Computed values

Cs₅CuBi₂ (space group R-3m) by rev-vdW-DF2 => effective mass of electrons 0.15 m_0
BaSr₂Bi₂ (space group P-3m1) by LMBJ => effective mass of electrons 0.50 m_0
In4GaP3As2 (space group Imm2) by DFT (r2SCAN) => effective mass of electrons 0.05 m_0
Zn₆S₂Te₃Se (space group P1) by vdW-DF-cx => effective mass of electrons 0.11 m_0
MgHg2S3 (space group Cmc21) by DFT (r2SCAN) => effective mass of electrons 0.15 m_0
KSnFBr2 (space group P21/m), sheet, 1 layer by DFT (LDA) => effective mass of electrons 0.44 m_0
ordered Mg₀.₂₅Cd₀.₂₅Zn₀.₅Te (space group R3m) by BEEF-vdW => effective mass of electrons 0.09 m_0
ordered Cs₀.₅Rb₀.₅CO (space group Cmcm) by DFT-PBEsol => effective mass of electrons 0.58 m_0
ZrGe₂O₆ (space group P-31m) by DFT (LDA) (remark: doubtful) => effective mass of electrons 0.83 m_0
ordered MgSe₀.₁S₀.₁Te₀.₈ (space group C222) by LMBJ => effective mass of electrons 0.29 m_0
CuGaSi₂O₆ (space group R3) by DFT-PBEsol (remark: doubtful: the gap is so narrow that the bands may be inverted) => effective mass of electrons 0.36 m_0
LaAlO₃ (space group Imma) by DFT (r2SCAN) => effective mass of electrons 0.62 m_0
K₂HSBr (space group P2₁/m) by DFT-PBEsol => effective mass of electrons 0.38 m_0
ordered In₀.₂Al₀.₈As₀.₈Sb₀.₂ (space group R3m) by DFT-PBEsol => effective mass of electrons 0.08 m_0
Rb₄BeP₂ (space group R-3m) by r2SCAN+SOC => effective mass of electrons 0.32 m_0
GaAl3P2As2 (space group Amm2) by DFT (r2SCAN) => effective mass of electrons 0.33 m_0
ordered Cs₀.₅Rb₀.₅NaZnS₂ (space group C2) by SOGGA => effective mass of electrons 0.26 m_0
Cd₂HgSe₂Te (space group Imm2) by mBEEF => effective mass of electrons 0.04 m_0
Ca2Ag3AuGe2S4Se4 (space group P2) by DFT (r2SCAN) => effective mass of electrons 0.38 m_0
CdZnSi2As4 (space group I-4) by DFT (LDA) => effective mass of electrons 0.07 m_0
BaMg₂PNO₈ (space group P3) by vdW-DF3-opt2 => effective mass of electrons 0.53 m_0
ordered Mg₀.₇₅Cd₀.₂₅S₀.₇₅Se₀.₂₅ (space group Pmmm) by DFT-PBEsol => effective mass of electrons 0.27 m_0
ordered RhPSe₀.₅S₀.₅ (space group P2₁) by DFT (r2SCAN) (remark: doubtful) => effective mass of electrons 1.23 m_0
Ga2Al3PAs4 (space group R3m) by DFT-PBEsol => effective mass of electrons 0.11 m_0